Scandium incorporated on the aluminum sublattice in Ta2AlC [P6_3/mmc, #194] was studied in optB86b-vdW on r2SCAN geometries (remark: not checked against measurements), where its solution energy (against bulk Sc and bulk Al) equals 0.68 eV.
Within r2SCAN+rVV10, one H2 molecule in amorphous Ta3N5 (at one cell's lowest site, centred 2.31 Å from the nearest atom of the undisturbed glass, closest contact H to N 2.12 Å) (remark: not checked against measurements; a learned potential made the glass; for the intact gas, which may also react with the glass) is found to have a solution energy (from the free gas, negative if bound) of 0.30 eV and a zero-point correction to the solution energy of 0.16 eV.
Lanthanum incorporated on the aluminum sublattice in ruthenium monoaluminide (RuAl) [Pm-3m, #221] (rich limits set by the pure elements or spontaneous vacancies, ignoring other compounds) was studied in PBEsol on r2SCAN geometries (remark: not checked against measurements), where its solution energy (Ru-rich, La from bulk La) equals 1.36 eV and its solution energy (Al-rich, La from bulk La) equals 2.61 eV.
B trapped at a vacancy of C in NbC [Fm-3m] (B next to 6 Nb, including the vacancy's formation, B taken from B2H6 with release of H2, removed C referred to the pure element) was studied in r2SCAN (remark: not checked against measurements; the defect's cell may have distorted, which slightly raises its energy), where its solution energy (without zero-point energy) equals 0.31 eV and its solution energy (with zero-point energy) equals -0.02 eV.
Within r2SCAN, Cd on Mo's site in Mo3Al [Pm-3n] (remark: not checked against measurements) is found to have a solution energy (against bulk Cd and bulk Mo) of 2.66 eV.
Within optB86b-vdW on r2SCAN geometries, potassium incorporated on the palladium sublattice in dipalladium silicide (Pd2Si) [P-62m, #189] (the lowest of the inequivalent sites, rich limits set by the pure elements or spontaneous vacancies, ignoring other compounds) (remark: not checked against measurements) is found to have a solution energy (Pd-rich, K from bulk K) of 2.57 eV and a solution energy (Si-rich, K from bulk K) of 1.56 eV.
Yttrium incorporated on the aluminum sublattice in Ru2Al3 [I4/mmm, #139] (the lowest of the inequivalent sites) was studied in optB86b-vdW on r2SCAN geometries (remark: not checked against measurements), where its solution energy (against bulk Y and bulk Al) equals 1.23 eV.
Within optB86b-vdW on r2SCAN geometries, a substitutional ruthenium atom in titanium (Ti) [P6_3/mmc, #194] (remark: not checked against measurements) is found to have a solution energy (against bulk Ru) of -0.43 eV.
Within optB86b-vdW on r2SCAN geometries, tin incorporated on the niobium sublattice in niobium(III) nitride (NbN) [P-6m2, #187] (remark: not checked against measurements) is found to have a solution energy (against bulk Sn and bulk Nb) of 5.06 eV.
Tungsten incorporated on the silicon sublattice in trimolybdenum silicide (Mo3Si) [Pm-3n, #223] was studied in optB86b-vdW on r2SCAN geometries (remark: not checked against measurements), where its solution energy (against bulk W and bulk Si) equals 2.19 eV.
an excess Fe atom in non-crystalline Si3N4 (charge +2, Fermi level at mid-gap, mean over cells' lowest sites) was studied in r2SCAN+rVV10 on r2SCAN geometries (remark: not checked against measurements; a learned potential made the glass; the guest binds to a flaw of the glass in some cells), where its solution energy (against bulk Fe) equals 1.93 eV and its solution energy (against a free Fe atom) equals -2.96 eV.
Phosphorus trapped by the hafnium vacancy in hafnium(III) nitride (HfN) [Fm-3m, #225] (P next to 1 N, including the vacancy's formation, P taken from PH3 with release of H2, removed Hf referred to the pure element) was studied in r2SCAN+rVV10 on rescaled r2SCAN geometries (remark: not checked against measurements), where its solution energy (without zero-point energy) equals 5.12 eV and its solution energy (with zero-point energy from r2SCAN) equals 4.94 eV.